Relaxed structures from a DFT study of interstitial O near the interface of amorphous Al2O3 on β-Ga2O3(-201)

They can include metastable forms and reference structures, such as a clean host or a free molecule. Learned potentials proposed many of the starting structures, and made any amorphous part.

A periodic cell (Al48Ga60O163, charge -1, net moment 1 μB), relaxed in r2SCAN:
271
Lattice="10.5862 0 0 0.3246 10.5813 0 0 0 25.3893" pbc="T T T"
Al 0.46 9.926 0.026
Ga 5.966 8.675 0.125
Ga 3.675 6.653 0.212
Ga 9.879 2.255 0.34
Ga 7.832 0.137 0.428
Ga 1.689 4.236 0.426
O 3.377 4.852 0.824
O 5.445 6.936 0.792
O 7.602 9.07 1.04
O 0.986 2.672 1.084
O 0.394 5.51 1.075
O 4.759 9.944 1.11
O 9.595 0.464 1.18
O 3.878 1.904 1.242
O 6.203 4.011 1.166
O 8.384 6.126 1.169
O 6.651 1.426 1.272
O 2.609 7.685 1.287
O 10.489 8.486 1.313
O 1.85 10.422 1.314
O 8.815 3.379 1.417
Ga 6.458 5.879 2.025
Ga 4.34 3.759 2.09
Ga 2.079 1.6 2.228
Ga 1.041 7.18 2.249
Ga 8.693 8.019 2.188
Ga 3.213 9.269 2.172
Ga 5.07 0.787 2.423
Ga 7.273 2.893 2.489
Ga 9.387 4.941 2.483
Ga 10.847 10.108 2.629
O 4.942 5.304 3.133
O 2.768 3.205 3.167
O 7.124 7.356 3.159
O 3.319 0.382 3.302
O 5.507 2.522 3.339
O 9.899 6.713 3.262
O 7.67 4.635 3.362
O 2.08 6.024 3.428
O 4.294 8.181 3.417
O 1.494 8.829 3.41
O 0.634 1.074 3.485
O 9.262 9.444 3.452
O 6.462 10.249 3.508
O 8.335 1.758 3.599
O 10.531 3.923 3.57
Ga 3.789 6.492 3.965
Ga 5.992 8.53 4.021
Ga 1.667 4.353 4.078
Ga 7.8 0.096 4.161
Ga 10.017 2.26 4.154
Ga 9.763 6.891 5.139
Ga 3.201 0.528 5.162
Ga 5.386 2.655 5.201
Ga 7.569 4.778 5.214
Ga 1.389 8.961 5.256
O 4.906 0.962 5.712
O 7.088 3.086 5.743
O 9.28 5.211 5.721
O 0.866 7.279 5.733
O 3.08 9.434 5.745
O 4.232 3.852 5.941
O 1.505 4.493 5.939
O 6.418 5.975 5.944
O 3.677 6.61 5.868
O 8.616 8.071 5.939
O 5.871 8.715 5.898
O 7.697 0.268 5.996
O 2.07 1.727 5.963
O 9.886 2.398 5.997
O 10.8 10.18 5.973
Ga 4.111 8.359 6.947
Ga 0.515 1.142 6.997
Ga 8.12 2.037 7.015
Ga 2.692 3.26 6.987
Ga 10.306 4.152 6.991
Ga 4.865 5.392 6.954
Ga 1.912 6.242 6.965
Ga 7.066 7.503 6.966
Ga 9.246 9.599 6.996
Ga 6.267 10.492 6.979
O 9.33 0.79 7.999
O 6.556 1.459 7.996
O 0.935 2.91 8.001
O 8.747 3.586 8.002
O 3.118 5.031 7.991
O 0.363 5.669 8.005
O 5.293 7.136 7.978
O 2.542 7.787 7.957
O 7.473 9.244 7.986
O 4.725 9.899 7.974
O 1.562 0.063 8.205
O 3.744 2.192 8.201
O 5.914 4.325 8.197
O 8.113 6.434 8.195
O 10.304 8.518 8.191
Ga 3.255 0.511 8.775
Ga 5.42 2.656 8.799
Ga 7.596 4.776 8.797
Ga 9.797 6.86 8.807
Ga 1.4 8.966 8.789
Ga 9.202 0.929 9.866
Ga 0.812 3.053 9.87
Ga 2.989 5.171 9.869
Ga 5.195 7.282 9.854
Ga 7.367 9.397 9.862
O 9.091 9.795 10.348
O 0.321 1.363 10.389
O 2.519 3.48 10.401
O 4.691 5.604 10.404
O 6.895 7.708 10.397
O 5.853 0.023 10.568
O 3.122 0.64 10.621
O 8.036 2.154 10.581
O 10.253 4.262 10.643
O 7.509 4.93 10.648
O 4.024 8.447 10.64
O 1.281 9.095 10.639
O 5.304 2.809 10.652
O 1.847 6.358 10.673
O 9.697 7.008 10.664
Ga 1.374 0.288 11.621
Ga 6.492 1.544 11.642
Ga 8.682 3.679 11.639
Ga 4.662 10.007 11.646
Ga 3.542 2.442 11.694
Ga 5.7 4.564 11.674
Ga 0.291 5.784 11.72
Ga 7.925 6.669 11.706
Ga 2.484 7.875 11.702
Ga 10.098 8.764 11.672
O 7.647 0.371 12.612
O 1.976 1.832 12.615
O 6.346 6.108 12.645
O 10.739 10.302 12.626
O 4.727 1.197 12.676
O 6.96 3.358 12.685
O 4.142 4.002 12.692
O 8.546 8.206 12.665
O 2.894 9.624 12.679
O 9.722 2.593 12.806
O 9.154 5.456 12.783
O 0.718 7.552 12.79
O 5.71 8.933 12.84
O 1.344 4.699 12.895
O 3.485 6.834 13.004
Ga 9.231 0.916 13.343
Ga 0.825 3.017 13.4
Ga 7.383 9.403 13.447
Ga 5.2 7.271 13.506
Ga 2.989 5.158 13.594
Al 6.848 3.78 14.426
Al 4.687 1.262 14.521
Al 2.803 9.768 14.451
Al 9.187 5.539 14.624
Al 0.617 7.654 14.607
O 6.448 0.895 14.69
O 8.528 3.931 15.014
O 4.428 10.193 14.975
O 5.675 2.7 15.084
O 5.712 5.014 15.099
O 0.252 5.989 15.114
O 1.267 0.241 15.162
O 9.123 0.951 15.182
O 0.657 2.907 15.21
O 2.206 8.253 15.164
O 3.356 2.266 15.307
O 5.308 7.521 15.318
O 7.352 9.327 15.306
O 2.935 4.922 15.432
O 8.075 6.714 15.361
O 10.051 8.756 15.412
Al 4.377 3.775 15.83
Al 1.803 1.737 16.025
Al 7.39 0.589 16.144
Al 6.456 6.329 16.096
Al 5.544 9.121 16.144
Al 9.576 2.756 16.154
Al 10.565 10.363 16.157
Al 8.534 8.26 16.406
Al 1.332 5.156 16.538
O 7.909 2.24 16.976
Al 2.349 8.342 16.969
O 5.683 0.082 17.131
O 0.103 1.405 17.139
O 10.299 4.236 17.099
O 1.484 6.84 17.341
O 6.703 7.939 17.33
O 3.947 9.07 17.295
O 8.746 10.172 17.282
O 6.978 5.21 17.408
O 1.056 9.488 17.471
O 2.604 1.056 17.573
O 4.943 3.617 17.565
O 9.318 7.191 17.724
Al 4.089 0.15 17.932
O 2.158 4.242 17.858
Al 6.985 3.408 18.046
Al 1.079 0.459 18.299
Al 8.292 5.863 18.387
Al 3.666 4.139 18.664
Al 0.326 7.425 18.695
Al 7.727 0.497 18.833
Al 10.293 4.063 18.847
O 8.505 4.166 18.997
O 6.565 1.927 19.115
Al 6.614 8.189 19.105
O 10.645 5.74 19.544
O 4.356 0.424 19.688
O 4.169 5.537 19.664
O 7.501 6.744 19.719
O 2.088 7.892 19.653
O 4.919 8.293 19.731
O 7.505 9.576 19.706
O 9.066 0.669 19.925
O 0.436 2.82 19.862
O 10.286 8.58 19.932
O 1.125 0.167 19.966
O 3.507 2.933 19.992
Al 3.588 7.14 20.12
Al 5.186 2.078 20.278
Al 1.938 3.039 20.778
Al 1.214 9.101 20.85
Al 4.403 9.679 20.792
Al 10.485 1.269 20.895
Al 9.031 9.579 20.866
O 5.832 3.702 20.996
Al 5.018 5.27 21.324
Al 0.307 5.79 21.287
Al 7.977 6.464 21.398
O 1.652 4.634 21.645
O 4.063 6.832 21.815
O 2.898 9.414 21.772
O 1.57 1.818 21.949
O 9.23 5.217 21.859
O 8.627 8.007 21.928
O 10.58 10.226 21.931
O 5.394 1.463 21.979
O 0.879 7.288 22.005
O 6.391 6.224 22.073
O 5.516 9.297 22.102
O 9.476 2.19 22.252
O 8.123 10.511 22.341
Al 6.137 0.052 22.751
Al 5.605 3.123 22.768
O 4.279 4.388 22.767
Al 5.465 7.615 22.827
Al 8.881 3.72 22.904
Al 2.633 4.743 23.146
Al 9.249 0.623 23.217
O 7.187 3.694 23.514
Al 3.092 9.391 23.556
Al 1.731 1.707 23.666
Al 0.96 7.346 23.731
Al 8.61 8.28 23.672
O 6.902 7.944 23.998
O 3.043 0.513 24.107
O 2.053 3.394 24.146
O 2.171 6.103 24.218
O 9.848 7.028 24.25
O 4.25 8.133 24.198
O 1.514 8.929 24.263
O 0.234 1.013 24.361
O 5.265 2.402 24.417
O 9.75 4.124 24.422
O 9.406 9.711 24.414
O 6.183 10.482 24.509
O 8.252 1.656 24.687
Al 4.477 0.957 25.149
Al 6.812 2.865 25.157
Al 9.575 5.642 25.302

A periodic cell (Al48Ga60O163), relaxed in r2SCAN:
271
Lattice="10.5862 0 0 0.3246 10.5813 0 0 0 25.3893" pbc="T T T"
Al 0.468 9.921 0.037
Ga 5.976 8.678 0.134
Ga 3.686 6.658 0.222
Ga 9.885 2.257 0.348
Ga 7.841 0.142 0.435
Ga 1.7 4.237 0.436
O 3.391 4.854 0.815
O 5.455 6.943 0.796
O 7.612 9.073 1.04
O 0.995 2.671 1.079
O 6.213 4.015 1.148
O 0.405 5.51 1.072
O 4.768 9.953 1.104
O 9.6 0.473 1.184
O 3.889 1.911 1.233
O 8.393 6.133 1.164
O 6.658 1.436 1.26
O 2.617 7.696 1.282
O 10.5 8.495 1.311
O 1.859 10.432 1.312
O 8.829 3.393 1.412
Ga 6.475 5.888 2.023
Ga 4.355 3.768 2.084
Ga 2.092 1.609 2.227
Ga 1.051 7.193 2.248
Ga 8.706 8.03 2.19
Ga 3.22 9.28 2.17
Ga 5.078 0.803 2.42
Ga 7.284 2.907 2.475
Ga 9.399 4.954 2.482
Ga 10.858 10.125 2.633
O 4.954 5.315 3.125
O 2.779 3.219 3.156
O 7.136 7.368 3.159
O 3.332 0.397 3.297
O 5.519 2.538 3.329
O 7.676 4.652 3.349
O 9.91 6.729 3.254
O 2.091 6.038 3.42
O 4.303 8.196 3.409
O 1.506 8.846 3.406
O 0.647 1.089 3.486
O 9.273 9.461 3.45
O 6.473 10.268 3.5
O 8.343 1.777 3.591
O 10.543 3.938 3.563
Ga 3.801 6.506 3.954
Ga 6.001 8.549 4.008
Ga 10.026 2.277 4.146
Ga 1.679 4.367 4.069
Ga 7.809 0.116 4.154
Ga 9.767 6.924 5.127
Ga 3.215 0.555 5.153
Ga 5.397 2.685 5.19
Ga 7.575 4.806 5.197
Ga 1.397 8.994 5.248
O 4.917 0.995 5.711
O 7.095 3.118 5.74
O 9.284 5.242 5.706
O 0.867 7.315 5.726
O 3.086 9.465 5.742
O 4.239 3.882 5.923
O 1.514 4.518 5.926
O 6.422 6 5.929
O 3.68 6.637 5.856
O 8.621 8.118 5.91
O 5.873 8.748 5.884
O 7.705 0.31 5.989
O 2.092 1.756 5.959
O 9.897 2.428 5.989
O 10.81 10.218 5.963
Ga 4.87 5.418 6.938
Ga 1.921 6.272 6.939
Ga 7.069 7.546 6.927
Ga 4.118 8.39 6.934
Ga 0.528 1.178 6.981
Ga 8.129 2.072 7.007
Ga 2.713 3.287 6.975
Ga 10.319 4.184 6.97
Ga 9.252 9.64 6.974
Ga 6.274 10.535 6.973
O 2.548 7.818 7.949
O 9.339 0.832 8.001
O 6.577 1.488 8.017
O 0.956 2.939 7.98
O 8.758 3.62 7.994
O 3.121 5.059 7.97
O 0.373 5.704 7.983
O 5.297 7.166 7.958
O 7.48 9.286 7.962
O 4.738 9.929 7.974
O 8.126 6.495 8.14
O 1.573 0.107 8.199
O 3.772 2.234 8.218
O 5.91 4.35 8.195
O 10.302 8.576 8.182
Ga 7.599 4.843 8.728
Ga 3.268 0.549 8.761
Ga 5.449 2.685 8.838
Ga 9.807 6.905 8.764
Ga 1.406 9.008 8.764
Ga 0.848 3.074 9.836
Ga 2.981 5.203 9.834
Ga 5.193 7.322 9.825
Ga 7.363 9.436 9.822
Ga 9.204 0.973 9.861
O 0.325 1.405 10.388
O 2.542 3.509 10.394
O 4.679 5.643 10.372
O 6.885 7.764 10.369
O 9.056 9.861 10.38
O 5.846 0.032 10.581
O 3.122 0.677 10.614
O 10.29 4.305 10.569
O 7.553 5.034 10.56
O 1.846 6.395 10.644
O 9.706 7.072 10.616
O 4.017 8.48 10.623
O 1.269 9.143 10.618
O 8.036 2.15 10.676
O 5.362 2.815 10.717
Ga 8.757 3.744 11.542
Ga 1.357 0.328 11.623
Ga 7.919 6.692 11.636
Ga 10.089 8.8 11.648
Ga 4.633 10.021 11.627
Ga 6.491 1.468 11.688
Ga 3.562 2.455 11.675
Ga 5.675 4.665 11.666
Ga 0.289 5.837 11.671
Ga 2.455 7.922 11.659
O 2.001 1.854 12.632
O 7.173 3.935 12.647
O 6.289 6.244 12.584
O 10.706 10.347 12.614
O 4.672 1.136 12.708
O 4.16 4.019 12.656
O 9.21 5.52 12.704
O 8.558 8.18 12.66
O 2.857 9.638 12.671
O 7.56 0.335 12.794
O 9.734 2.626 12.778
O 1.321 4.717 12.837
O 0.696 7.594 12.77
O 5.673 8.985 12.873
O 3.442 6.889 12.959
Ga 9.192 0.965 13.333
O 6.866 2.69 13.265
Ga 0.826 3.041 13.373
Ga 2.979 5.182 13.466
Ga 5.135 7.34 13.46
Ga 7.384 9.307 13.455
Al 2.728 9.711 14.44
Al 4.572 1.135 14.503
Al 9.14 5.485 14.508
Al 0.517 7.649 14.58
O 8.656 3.884 15.037
O 4.377 10.086 14.987
O 6.147 1.502 15.13
Al 6.995 3.105 15.073
O 10.758 5.981 15.096
O 1.246 0.237 15.155
O 9.071 1.005 15.176
O 0.757 2.925 15.209
O 2.106 8.223 15.168
O 5.694 4.384 15.305
O 2.891 5.038 15.274
O 7.977 6.609 15.288
O 5.306 7.299 15.319
O 7.252 9.38 15.312
O 3.48 2.273 15.359
O 9.924 8.741 15.418
Al 6.401 5.974 15.901
Al 1.832 1.696 16.011
Al 9.679 2.771 16.149
Al 4.039 3.848 16.111
Al 7.153 0.515 16.202
Al 5.495 8.951 16.216
Al 10.432 10.372 16.172
Al 1.343 5.147 16.432
Al 8.411 8.132 16.363
O 7.734 2.462 16.777
Al 2.265 8.294 16.969
O 0.057 1.4 17.135
O 10.482 4.169 17.188
O 5.917 10.547 17.166
O 3.882 8.969 17.294
O 8.681 10.332 17.312
O 2.625 4.147 17.43
O 6.885 5.236 17.427
O 1.461 6.76 17.356
O 6.737 8.003 17.36
O 0.97 9.457 17.453
O 2.561 0.992 17.555
O 5.055 3.461 17.719
O 9.28 7.141 17.699
Al 4.021 0.059 17.95
Al 6.916 3.408 18.103
Al 1.017 0.421 18.293
Al 8.19 5.895 18.379
Al 3.767 4.089 18.74
Al 0.291 7.377 18.701
Al 7.762 0.438 18.922
Al 10.211 4.063 18.914
O 8.451 4.189 18.963
O 6.649 1.861 19.132
Al 6.611 8.209 19.128
O 10.671 5.707 19.567
O 2.078 7.872 19.633
O 4.341 0.415 19.683
O 4.15 5.537 19.665
O 7.476 6.75 19.748
O 4.909 8.309 19.725
O 7.524 9.551 19.775
O 9.125 0.636 19.949
O 0.449 2.832 19.865
O 10.276 8.538 19.939
O 1.142 0.134 19.959
O 3.466 2.908 20.017
Al 3.586 7.15 20.122
Al 5.208 2.033 20.254
Al 1.921 3.031 20.833
Al 4.405 9.681 20.814
Al 10.523 1.23 20.93
O 5.814 3.69 20.937
Al 1.219 9.063 20.857
Al 9.057 9.541 20.921
Al 5.023 5.269 21.331
Al 0.314 5.786 21.314
Al 7.979 6.455 21.424
O 1.653 4.626 21.674
O 9.233 5.198 21.849
O 4.078 6.829 21.807
O 2.904 9.393 21.775
O 10.602 10.19 21.949
O 5.418 1.444 21.955
O 1.56 1.784 21.966
O 0.896 7.289 22.009
O 8.643 7.986 21.959
O 6.394 6.203 22.094
O 5.533 9.286 22.102
O 9.492 2.172 22.25
O 8.144 10.503 22.348
Al 5.61 3.101 22.747
O 4.287 4.366 22.746
Al 6.156 0.038 22.755
Al 5.473 7.609 22.841
Al 8.891 3.699 22.907
Al 9.26 0.616 23.238
Al 2.651 4.736 23.167
O 7.189 3.674 23.482
Al 3.095 9.383 23.565
Al 1.738 1.695 23.691
Al 0.973 7.343 23.743
Al 8.62 8.265 23.706
O 6.909 7.937 24.007
O 3.054 0.504 24.104
O 2.069 3.384 24.151
O 2.186 6.102 24.218
O 4.255 8.126 24.195
O 9.863 7.015 24.253
O 1.521 8.926 24.27
O 0.238 1.005 24.368
O 5.268 2.389 24.395
O 9.757 4.117 24.414
O 9.414 9.705 24.425
O 6.194 10.476 24.507
O 8.262 1.656 24.682
Al 6.81 2.859 25.144
Al 4.486 0.949 25.15
Al 9.583 5.63 25.306

A periodic cell (Al48Ga60O163), relaxed in r2SCAN:
271
Lattice="10.5862 0 0 0.3246 10.5813 0 0 0 25.3893" pbc="T T T"
Al 0.47 9.934 0.034
Ga 5.968 8.679 0.125
Ga 3.679 6.654 0.226
Ga 7.827 0.142 0.42
Ga 9.878 2.252 0.354
Ga 1.692 4.234 0.45
O 3.38 4.852 0.828
O 5.448 6.936 0.783
O 7.606 9.072 1.032
O 0.983 2.669 1.086
O 0.404 5.514 1.076
O 4.764 9.95 1.1
O 9.589 0.467 1.181
O 3.881 1.91 1.233
O 6.199 4.017 1.158
O 8.388 6.128 1.159
O 6.646 1.432 1.257
O 2.604 7.691 1.281
O 10.486 8.488 1.31
O 1.847 10.425 1.312
O 8.798 3.384 1.4
Ga 6.447 5.875 2.023
Ga 4.336 3.753 2.088
Ga 2.07 1.593 2.229
Ga 1.034 7.182 2.247
Ga 8.684 8.016 2.184
Ga 3.209 9.271 2.164
Ga 5.059 0.784 2.418
Ga 7.259 2.89 2.482
Ga 9.366 4.942 2.482
Ga 10.831 10.103 2.631
O 4.931 5.302 3.13
O 2.755 3.202 3.16
O 7.113 7.352 3.151
O 3.304 0.378 3.289
O 5.492 2.518 3.327
O 9.883 6.707 3.258
O 7.652 4.63 3.356
O 2.065 6.022 3.419
O 4.28 8.178 3.408
O 1.477 8.825 3.406
O 0.616 1.069 3.481
O 9.248 9.435 3.454
O 6.447 10.243 3.498
O 8.315 1.752 3.588
O 10.509 3.917 3.559
Ga 3.774 6.489 3.956
Ga 5.978 8.525 4.012
Ga 9.996 2.254 4.147
Ga 1.646 4.351 4.061
Ga 7.782 0.09 4.152
Ga 3.158 0.522 5.147
Ga 9.727 6.875 5.129
Ga 5.346 2.643 5.186
Ga 7.527 4.763 5.207
Ga 1.348 8.953 5.247
O 4.865 0.95 5.697
O 7.045 3.073 5.74
O 9.235 5.198 5.72
O 0.824 7.273 5.731
O 3.038 9.429 5.735
O 2.008 1.718 5.923
O 4.194 3.843 5.923
O 1.461 4.49 5.919
O 6.375 5.961 5.929
O 3.641 6.606 5.856
O 8.575 8.04 5.945
O 5.839 8.703 5.888
O 7.655 0.246 5.988
O 9.826 2.386 5.988
O 10.747 10.164 5.962
Ga 2.631 3.251 6.941
Ga 4.824 5.379 6.938
Ga 1.869 6.23 6.948
Ga 4.068 8.345 6.923
Ga 0.46 1.131 6.971
Ga 8.069 2.019 7.007
Ga 10.245 4.14 6.983
Ga 7.026 7.471 6.961
Ga 9.197 9.58 6.983
Ga 6.223 10.467 6.957
O 2.496 7.775 7.947
O 9.27 0.772 8
O 6.507 1.432 7.985
O 0.87 2.895 7.961
O 8.695 3.558 8.024
O 3.074 5.02 7.966
O 0.319 5.654 7.996
O 5.251 7.125 7.959
O 7.429 9.208 7.978
O 4.681 9.881 7.958
O 3.662 2.166 8.132
O 1.499 0.049 8.175
O 5.872 4.316 8.194
O 8.047 6.39 8.227
O 10.236 8.509 8.202
Ga 3.193 0.491 8.73
Ga 5.333 2.638 8.716
Ga 9.742 6.837 8.789
Ga 1.344 8.954 8.762
Ga 7.544 4.731 8.854
Ga 0.728 3.046 9.817
Ga 2.925 5.151 9.836
Ga 5.135 7.274 9.821
Ga 7.329 9.326 9.84
Ga 9.143 0.925 9.861
O 2.423 3.465 10.342
O 0.267 1.357 10.367
O 4.629 5.599 10.369
O 6.834 7.654 10.416
O 9.003 9.813 10.398
O 5.163 2.712 10.546
O 3.052 0.616 10.576
O 10.188 4.276 10.593
O 9.637 7.01 10.648
O 3.968 8.444 10.601
O 1.217 9.098 10.616
O 6.137 10.524 10.555
O 8.011 2.138 10.676
O 7.435 4.842 10.737
O 1.8 6.353 10.657
Ga 6.402 1.471 11.544
Ga 1.304 0.289 11.607
Ga 3.481 2.397 11.579
Ga 4.589 9.982 11.614
Ga 8.738 3.669 11.692
Ga 5.569 4.579 11.671
Ga 0.238 5.798 11.672
Ga 7.855 6.622 11.73
Ga 2.421 7.894 11.656
Ga 10.046 8.752 11.658
O 3.958 4.009 12.54
O 4.636 1.095 12.643
O 1.99 1.793 12.616
O 10.664 10.3 12.62
O 6.282 3.081 12.652
O 6.268 6.056 12.698
O 8.492 8.182 12.663
O 2.837 9.617 12.654
O 7.487 0.451 12.789
O 9.835 2.547 12.77
O 9.16 5.492 12.766
O 0.673 7.58 12.778
O 5.659 8.914 12.828
O 1.239 4.717 12.877
O 3.434 6.882 12.948
Ga 9.172 0.942 13.33
O 7.524 3.398 13.277
Ga 0.881 3.005 13.395
Ga 2.911 5.195 13.448
Ga 7.34 9.376 13.408
Ga 5.136 7.282 13.474
Al 4.686 1.233 14.431
Al 2.804 9.779 14.419
Al 9.23 5.58 14.58
Al 0.584 7.723 14.589
O 4.458 10.182 14.935
O 6.292 1.673 14.969
Al 7.148 3.268 15.09
O 0.264 6.065 15.132
O 1.322 0.299 15.154
O 9.088 1.019 15.17
O 0.859 2.955 15.233
O 8.836 3.997 15.189
O 2.179 8.294 15.16
O 3.595 2.342 15.338
O 5.779 4.485 15.321
O 2.952 5.092 15.259
O 8.043 6.703 15.318
O 5.346 7.376 15.322
O 7.28 9.477 15.267
O 9.99 8.807 15.418
Al 6.462 6.089 15.938
Al 1.968 1.744 15.979
Al 7.251 0.646 16.119
Al 4.134 3.925 16.102
Al 9.824 2.852 16.213
Al 5.561 9.066 16.17
Al 10.489 10.43 16.172
Al 8.469 8.261 16.389
Al 1.449 5.228 16.454
O 7.783 2.503 16.779
Al 2.34 8.376 16.961
O 5.648 0.118 17.082
O 0.065 1.44 17.155
O 10.628 4.226 17.232
O 6.774 8.092 17.343
O 3.953 9.079 17.267
O 8.706 10.339 17.275
O 2.736 4.23 17.421
O 6.945 5.305 17.443
O 1.552 6.837 17.371
O 1.041 9.527 17.449
O 2.616 1.084 17.553
O 5.134 3.505 17.727
O 9.344 7.215 17.706
Al 4.098 0.162 17.918
Al 6.979 3.454 18.11
Al 1.072 0.492 18.29
Al 8.267 5.953 18.377
Al 3.844 4.129 18.747
Al 0.36 7.438 18.709
Al 7.802 0.47 18.891
Al 10.284 4.123 18.937
O 8.526 4.238 18.944
O 6.711 1.907 19.14
Al 6.644 8.245 19.119
O 10.724 5.768 19.579
O 2.121 7.924 19.648
O 4.405 0.456 19.663
O 4.197 5.576 19.679
O 7.523 6.795 19.738
O 4.942 8.341 19.718
O 7.56 9.591 19.755
O 9.162 0.671 19.929
O 0.497 2.872 19.875
O 10.323 8.592 19.94
O 1.187 0.192 19.956
O 3.514 2.943 20.015
Al 3.623 7.187 20.132
Al 5.267 2.071 20.256
Al 1.971 3.062 20.841
Al 4.443 9.724 20.797
Al 10.551 1.274 20.925
O 5.854 3.725 20.949
Al 1.26 9.123 20.856
Al 9.089 9.583 20.91
Al 5.054 5.302 21.341
Al 0.35 5.823 21.328
Al 8.011 6.491 21.415
O 1.687 4.657 21.683
O 9.262 5.229 21.846
O 4.107 6.863 21.816
O 2.942 9.44 21.771
O 10.635 10.235 21.943
O 5.447 1.476 21.957
O 1.591 1.82 21.974
O 0.928 7.322 22.02
O 8.676 8.021 21.953
O 6.427 6.24 22.083
O 5.569 9.318 22.087
O 9.515 2.206 22.248
O 8.17 10.54 22.332
Al 6.185 0.067 22.752
Al 5.635 3.129 22.756
O 4.311 4.394 22.752
Al 5.499 7.645 22.834
Al 8.911 3.73 22.907
Al 9.28 0.643 23.231
Al 2.676 4.755 23.181
O 7.211 3.704 23.493
Al 3.118 9.414 23.564
Al 1.751 1.718 23.698
Al 8.641 8.279 23.702
Al 0.997 7.368 23.751
O 6.929 7.955 24.002
O 3.07 0.532 24.109
O 2.079 3.406 24.162
O 2.219 6.132 24.222
O 4.285 8.168 24.194
O 9.883 7.031 24.255
O 1.541 8.953 24.27
O 0.248 1.024 24.37
O 5.288 2.413 24.399
O 9.771 4.138 24.418
O 9.428 9.72 24.413
O 6.215 10.496 24.505
O 8.267 1.665 24.677
Al 4.505 0.972 25.149
Al 6.831 2.881 25.153
Al 9.591 5.647 25.306
